Simulation summary

[MACE-MPA-0 (machine-learned potential)] MoAl3 in P63/mmc: c44 = 26.43 GPa, Poisson's ratio (Hill) = 0.427
[HSE06 hybrid DFT] Cu2La2Ba2Se3S3 in #6: computed Eg (direct) = 1.752 eV
[r²SCAN+D3(BJ)] tin(IV) sulfide in #166, +2.4% uniaxial strain along [1-100], other dimensions held: computed Eg (direct) = 1.548 eV [observed: unstrained SnS2 (CdI2 type (C6), P-3m1): smallest direct gap = 2.88 eV (direct transition, optical absorption)]
[HSE06 hybrid DFT] GaAl5N5As in #1, +1.2% biaxial strain in the (001) plane: computed band gap = 1.73 eV
[SOGGA11] BiTiZr2 in #63 (remark: doubtful: it relaxed to a cell whose proportions differ from the given one's by over 8%): cell volume per atom = 23.1 Å^3/atom
[HSE06 hybrid DFT] Bi8CoZnRh2 in #139: cell volume per atom = 24.9 Å^3/atom
[DFT (PBEsol)] Pb7SnIr2 in #8: cell volume per atom = 25.6 Å^3/atom
[SG4] TlY2RbSe4 in #187, -1% biaxial strain in the (11-20) plane: cell volume per atom = 28.2 Å^3/atom